compound  symmetry  theory  B<sub>0</sub> [GPa]
Cd2Sb2O7  Fd-3m  r2SCAN+rVV10  183
HfNbNi6  P-6m2  r²SCAN  216
Tb<sub>2</sub>Ir<sub>2</sub>Hg  C2/c  GGA-PBEsol  119
AgCuSnTe<sub>3</sub>  P2<sub>1</sub>/m  r2SCAN+rVV10  42
CaPd3Sb2  C2/m  r²SCAN  96
Ta<sub>5</sub>W<sub>4</sub>  I4/mmm  r²SCAN  248
Ag2CdGeS4  Pc  r2SCAN+rVV10  61
HfTaC<sub>2</sub>  P4/mmm  r²SCAN  293
Ca<sub>2</sub>CuO<sub>3</sub>  Immm  r2SCAN+rVV10  129
Ba<sub>16</sub>LaMn<sub>7</sub>O<sub>32</sub>  C2/m  r2SCAN+U  98
HfZn<sub>3</sub>  Cmcm  r²SCAN  115
La<sub>2</sub>GdO<sub>3</sub>  P-3m1  r2SCAN+rVV10  141
Co<sub>15</sub>Sn(CO<sub>3</sub>)<sub>16</sub>  R-3  r2SCAN+U  126
CaRu<sub>2</sub>GeN  Cmcm  r²SCAN  158
Hf<sub>2</sub>TcRh  P4/mmm  r²SCAN  196
ZrTi<sub>4</sub>N<sub>6</sub>  C2/m  r²SCAN  237
Ta4Tc  R-3m  r²SCAN  227
Zr<sub>3</sub>SiC<sub>2</sub>  P6<sub>3</sub>/mmc  r²SCAN  176
Sr2ZnWO6  P21/c  r2SCAN+rVV10  156
LaCu<sub>4</sub>Al<sub>6</sub>  P-6m2  r²SCAN  107
Ru<sub>4</sub>AlGe<sub>3</sub>  P4/mmm  r²SCAN  231
Pd<sub>13</sub>Al<sub>2</sub>  C2/m  GGA-PBEsol  199
ScNiCu<sub>2</sub>  I4/mmm  r²SCAN  134
BaAg<sub>3</sub>Te<sub>3</sub>  P6<sub>3</sub>/m  r²SCAN  23